DFT results

θ-Al₂O₃, oxygen vacancy next to a magnesium-on-aluminum substitution (V_{O}–Mg_{Al}), minimum-energy configuration at every charge state
functional: HSE06
remark: not checked against measurements
relaxation volume (charge +1, Fermi level at the valence band top): 5.3 Å³
relaxation volume (charge +1, Fermi level at the conduction band bottom): 12.5 Å³
slope of the formation energy with tensile biaxial strain in the (001) plane (charge +1, Fermi level at the valence band top): -19 meV/%
slope of the formation energy with tensile strain under uniaxial stress along [100] (charge +1, Fermi level at the valence band top): 2 meV/%

monoclinic HfO₂ (P2₁/c, No. 14), niobium-on-hafnium substitution next to a lanthanum-on-hafnium substitution (Nb_{Hf}–La_{Hf}), minimum-energy configuration at every charge state
functional: r2SCAN
remark: not checked against measurements
relaxation volume (charge 0): 10.6 Å³
slope of the formation energy with tensile biaxial strain in the (001) plane (charge 0): -193 meV/%
slope of the formation energy with tensile strain under uniaxial stress along [100] (charge 0): -60 meV/%

Ge, fluorine in an interstitial position next to substitutional bismuth (Fᵢ–Bi_{Ge}), minimum-energy configuration at every charge state
functional: r2SCAN
relaxation volume (charge 0): 25.0 Å³
slope of the formation energy with tensile biaxial strain in the (001) plane (charge 0): -146 meV/%
slope of the formation energy with tensile strain under uniaxial stress along [110] (charge 0, minimum over orientations): -76 meV/%
slope of the formation energy with tensile strain under uniaxial stress along [110] (charge 0, maximum over orientations): -67 meV/%

α-quartz SiO2 (P3221), Mg on Si's site next to Mg on Si's site, in its lowest form at each charge
functional: DD-r²SCAN
remark: depends on the cell's size; not checked against measurements
relaxation volume (charge -1, Fermi level at the valence band top): 28.9 Å³
relaxation volume (charge -1, Fermi level at the conduction band bottom): 8.2 Å³

GaN (gallium nitride), beryllium in an interstitial position next to a manganese-on-gallium substitution (Beᵢ–Mn_{Ga}), minimum-energy configuration at every charge state
functional: DD-r²SCAN
remark: the pair may not be bound; not checked against measurements
relaxation volume (charge +3, Fermi level at the valence band top): 8.2 Å³
relaxation volume (charge +3, Fermi level at the conduction band bottom): 26.3 Å³
slope of the formation energy with tensile biaxial strain in the (001) plane (charge +3, Fermi level at the valence band top): -229 meV/%
slope of the formation energy with tensile strain under uniaxial stress along [100] (charge +3, Fermi level at the valence band top, minimum over orientations): -97 meV/%
slope of the formation energy with tensile strain under uniaxial stress along [100] (charge +3, Fermi level at the valence band top, maximum over orientations): -36 meV/%

zinc-blende GaP (F-43m), As on Ga's site, in its lowest form at each charge
functional: HSE06
remark: the same atoms are lower as another defect; not checked against measurements
relaxation volume (charge +2, Fermi level at the valence band top): 4.2 Å³
relaxation volume (charge +2, Fermi level at the conduction band bottom): -2.3 Å³
slope of the formation energy with tensile biaxial strain in the (001) plane (charge +2, Fermi level at the valence band top): -26 meV/%
slope of the formation energy with tensile strain under uniaxial stress along [110] (charge +2, Fermi level at the valence band top): -13 meV/%

cubic Y₂O₃, carbon in an interstitial position (Cᵢ), in the lowest-energy configuration along its migration path
functional: PBEsol
remark: a rival form or path lies close; not checked against measurements
relaxation volume (charge -2, Fermi level at the valence band top): 11.7 Å³
relaxation volume (charge -2, Fermi level at the conduction band bottom): 3.5 Å³

4H-SiC, magnesium-on-silicon substitution next to a carbon-on-silicon antisite (Mg_{Si}–C_{Si}), minimum-energy configuration at every charge state
functional: HSE06
remark: the spin is unsure; not checked against measurements
relaxation volume (charge 0): 2.7 Å³
slope of the formation energy with tensile biaxial strain in the (001) plane (charge 0): -115 meV/%
slope of the formation energy with tensile strain under uniaxial stress along [100] (charge 0, minimum over orientations): -108 meV/%
slope of the formation energy with tensile strain under uniaxial stress along [100] (charge 0, maximum over orientations): 64 meV/%

Pt, vacancy next to substitutional silver (V_{Pt}–Ag_{Pt}), in the lowest-energy configuration along its migration path
functional: RPBE
remark: a rival form or path lies close; the same calculation in PBEsol missed its lab check
relaxation volume: -4.9 Å³

monoclinic ZrO₂ (P2₁/c, No. 14), vanadium-on-zirconium substitution, minimum-energy configuration at every charge state
functional: HSE06
remark: not checked against measurements
relaxation volume (charge -1, Fermi level at the valence band top): -3.7 Å³
relaxation volume (charge -1, Fermi level at the conduction band bottom): -3.2 Å³

beta-Ga2O3 (C2/m), Fe on Ga's site next to Zr on Ga's site, in its lowest form at each charge
functional: r2SCAN
remark: not checked against measurements
relaxation volume (charge 0): 12.5 Å³

HfZrO₄ (hafnium zirconium oxide) (Pc, No. 7), titanium-on-hafnium substitution next to an aluminum-on-zirconium substitution (Ti_{Hf}–Al_{Zr}), ordered alloy, lowest-energy configuration for each charge state
functional: HSE06
remark: the pair may not be bound; not checked against measurements
relaxation volume (charge -3, Fermi level at the valence band top): 2.9 Å³
relaxation volume (charge -3, Fermi level at the conduction band bottom): -2.3 Å³

GaAs (gallium arsenide), gold-on-gallium substitution (Au_{Ga}), minimum-energy configuration at every charge state
functional: DD-r²SCAN
relaxation volume (charge -2, Fermi level at the valence band top): 6.2 Å³
relaxation volume (charge -2, Fermi level at the conduction band bottom): -30.3 Å³
slope of the formation energy with tensile biaxial strain in the (001) plane (charge -2, Fermi level at the valence band top): -33 meV/%
slope of the formation energy with tensile strain under uniaxial stress along [110] (charge -2, Fermi level at the valence band top): -16 meV/%

cubic Sc₂O₃, hydrogen in an interstitial position next to a magnesium-on-scandium substitution (Hᵢ–Mg_{Sc}), minimum-energy configuration at every charge state
functional: HSE06
remark: not checked against measurements
relaxation volume (charge 0): 0.0 Å³
slope of the formation energy with tensile biaxial strain in the (001) plane (charge 0, minimum over orientations): -30 meV/%
slope of the formation energy with tensile biaxial strain in the (001) plane (charge 0, maximum over orientations): 45 meV/%
slope of the formation energy with tensile strain under uniaxial stress along [110] (charge 0, minimum over orientations): -17 meV/%
slope of the formation energy with tensile strain under uniaxial stress along [110] (charge 0, maximum over orientations): 36 meV/%

Si, substitutional gallium next to substitutional gold (Ga_{Si}–Au_{Si}), minimum-energy configuration at every charge state
functional: HSE06
remark: the spin is unsure
relaxation volume (charge 0): 7.5 Å³
slope of the formation energy with tensile biaxial strain in the (001) plane (charge 0): -58 meV/%
slope of the formation energy with tensile strain under uniaxial stress along [110] (charge 0, minimum over orientations): -59 meV/%
slope of the formation energy with tensile strain under uniaxial stress along [110] (charge 0, maximum over orientations): 6 meV/%

MgO (Fm-3m), F on O's site next to Sc on Mg's site, in its lowest form at each charge
functional: HSE06
remark: not checked against measurements
relaxation volume (charge +1, Fermi level at the valence band top): 8.2 Å³
relaxation volume (charge +1, Fermi level at the conduction band bottom): 18.5 Å³

CuAu-I ordered InGaAs2 (P-4m2), Hf on Ga's site, an ordered alloy, in its lowest form at each charge
functional: r2SCAN
remark: not checked against measurements
relaxation volume (charge +1, Fermi level at the valence band top): 13.1 Å³
relaxation volume (charge +1, Fermi level at the conduction band bottom): 28.5 Å³
slope of the formation energy with tensile biaxial strain in the (001) plane (charge +1, Fermi level at the valence band top): -105 meV/%
slope of the formation energy with tensile strain under uniaxial stress along [100] of the tetragonal cell (charge +1, Fermi level at the valence band top): -52 meV/%

W (Pm-3n), Cl trapped at a vacancy, the lowest of the inequivalent W sites, Cl next to 8 W
functional: r2SCAN
remark: rough, from a coarse k-mesh
relaxation volume: 0.0 Å³

zinc-blende ZnSe (F-43m), vacancy of Zn next to a vacancy of Zn, in its lowest form at each charge
functional: HSE06
remark: not checked against measurements
relaxation volume (charge -2, Fermi level at the valence band top): -12.6 Å³
relaxation volume (charge -2, Fermi level at the conduction band bottom): -35.7 Å³
slope of the formation energy with tensile biaxial strain in the (001) plane (charge -2, Fermi level at the valence band top, minimum over orientations): 11 meV/%
slope of the formation energy with tensile biaxial strain in the (001) plane (charge -2, Fermi level at the valence band top, maximum over orientations): 102 meV/%
slope of the formation energy with tensile strain under uniaxial stress along [110] (charge -2, Fermi level at the valence band top, minimum over orientations): 0 meV/%
slope of the formation energy with tensile strain under uniaxial stress along [110] (charge -2, Fermi level at the valence band top, maximum over orientations): 81 meV/%

rhombohedral LaAlO3 (R-3c), Zn on Al's site, in its lowest form at each charge
functional: r2SCAN
remark: rough, as the host's stress is far from linear; not checked against measurements
relaxation volume (charge -1, Fermi level at the valence band top): 9.3 Å³
relaxation volume (charge -1, Fermi level at the conduction band bottom): 10.2 Å³
slope of the formation energy with tensile biaxial strain in the (001) plane (charge -1, Fermi level at the valence band top): -196 meV/%
slope of the formation energy with tensile strain under uniaxial stress along [100] (charge -1, Fermi level at the valence band top): -44 meV/%

hexagonal WC (tungsten carbide) (P6̄m2, No. 187), interstitial phosphorus diffusion, P substituting for C and displacing it when at rest, top saddle along the 3D diffusion path, P bonded to 2 C and 3 W, host W shifted off ideal lattice positions
functional: r2SCAN
remark: rough, from a coarse k-mesh
relaxation volume: 19.0 Å³

AlN (aluminum nitride), hafnium-on-aluminum substitution next to a carbon-on-nitrogen substitution (Hf_{Al}–C_{N}), minimum-energy configuration at every charge state
functional: DD-r²SCAN
remark: not checked against measurements
relaxation volume (charge +1, Fermi level at the valence band top): 10.9 Å³
relaxation volume (charge +1, Fermi level at the conduction band bottom): 17.9 Å³
slope of the formation energy with tensile biaxial strain in the (001) plane (charge +1, Fermi level at the valence band top): -245 meV/%
slope of the formation energy with tensile strain under uniaxial stress along [100] (charge +1, Fermi level at the valence band top): -87 meV/%

c-BN, nitrogen vacancy next to a beryllium-on-boron substitution (V_{N}–Be_{B}), minimum-energy configuration at every charge state
functional: HSE06
remark: not checked against measurements
relaxation volume (charge +1, Fermi level at the valence band top): 3.4 Å³
relaxation volume (charge +1, Fermi level at the conduction band bottom): 4.0 Å³
slope of the formation energy with tensile biaxial strain in the (001) plane (charge +1, Fermi level at the valence band top): -135 meV/%
slope of the formation energy with tensile strain under uniaxial stress along [110] (charge +1, Fermi level at the valence band top, minimum over orientations): -96 meV/%
slope of the formation energy with tensile strain under uniaxial stress along [110] (charge +1, Fermi level at the valence band top, maximum over orientations): -40 meV/%

TiSi (Pnma), interstitial P, another low site, P next to 4 Ti and 2 Si, 1.85 Å from the nearest ideal Ti site
functional: r2SCAN
remark: rough, from a coarse k-mesh
relaxation volume: 17.8 Å³

β-Si₃N₄, titanium-on-silicon substitution next to a silicon-on-nitrogen antisite (Ti_{Si}–Si_{N}), minimum-energy configuration at every charge state
functional: r2SCAN
remark: the spin is unsure; not checked against measurements
relaxation volume (charge +2, Fermi level at the valence band top): 3.3 Å³
relaxation volume (charge +2, Fermi level at the conduction band bottom): 7.9 Å³

ZnO (zinc oxide), sodium-on-zinc substitution next to a silver-on-zinc substitution (Na_{Zn}–Ag_{Zn}), minimum-energy configuration at every charge state
functional: DD-r²SCAN
remark: not checked against measurements
relaxation volume (charge -1, Fermi level at the valence band top): 10.6 Å³
relaxation volume (charge -1, Fermi level at the conduction band bottom): 8.1 Å³
slope of the formation energy with tensile biaxial strain in the (001) plane (charge -1, Fermi level at the valence band top): -105 meV/%
slope of the formation energy with tensile strain under uniaxial stress along [100] (charge -1, Fermi level at the valence band top, minimum over orientations): -32 meV/%
slope of the formation energy with tensile strain under uniaxial stress along [100] (charge -1, Fermi level at the valence band top, maximum over orientations): -27 meV/%

wurtzite BeO (P6₃mc, No. 186), beryllium vacancy next to a cadmium-on-beryllium substitution (V_{Be}–Cd_{Be}), in the lowest-energy configuration along its migration path
functional: PBEsol
remark: a rival form or path lies close; not checked against measurements
relaxation volume (charge -2, Fermi level at the valence band top): 19.2 Å³
relaxation volume (charge -2, Fermi level at the conduction band bottom): 3.8 Å³

Ag (Fm-3m), interstitial C next to a vacancy of Ag
functional: r2SCAN
relaxation volume (216-site supercell): 2.9 Å³
distance from the defect atom to the nearest Ag atom: 2.14 Å
distance from the C defect atom to the center of the vacant site: 1.95 Å
Bader charge of the C defect atom: -0.67 e

cubic Fe (Im3̄m, No. 229), B bound to a monovacancy, FM state, B 14-fold coordinated to Fe
functional: RPBE
remark: rough, from a coarse k-mesh
relaxation volume: -3.5 Å³

cubic C (Fd3̄m, No. 227), substitutional molybdenum (Mo_{C}), minimum-energy configuration at every charge state
functional: r2SCAN
relaxation volume (charge -1, Fermi level at the valence band top): 14.7 Å³
relaxation volume (charge -1, Fermi level at the conduction band bottom): 13.9 Å³
slope of the formation energy with tensile biaxial strain in the (001) plane (charge -1, Fermi level at the valence band top, minimum over orientations): -769 meV/%
slope of the formation energy with tensile biaxial strain in the (001) plane (charge -1, Fermi level at the valence band top, maximum over orientations): -679 meV/%
slope of the formation energy with tensile strain under uniaxial stress along [110] (charge -1, Fermi level at the valence band top, minimum over orientations): -379 meV/%
slope of the formation energy with tensile strain under uniaxial stress along [110] (charge -1, Fermi level at the valence band top, maximum over orientations): -335 meV/%

cubic RuSi (ruthenium silicide) (Pm3̄m, No. 221), interstitial helium diffusion, at the top of the highest barrier on the 3D diffusion pathway, 2 Ru and 3 Si neighboring He
functional: r2SCAN
remark: rough, from a coarse k-mesh
relaxation volume: 11.7 Å³